Computed values

Formula & Symmetry & Theory & Result \\
\hline
Y3Ir2Pd & Cmmm, no. 65 & r2SCAN meta-GGA & field gradient Vzz (Ir) -6.64 ×10²¹ V/m²; field gradient's asymmetry (Ir) 0.28; quadrupole coupling size (Ir) 131 MHz; highest NQR line (Ir) 66.4 MHz \\
AgCoO2 & P63/mmc & GW (G₀W₀@r2SCAN) & calculated band gap 1.68 eV \\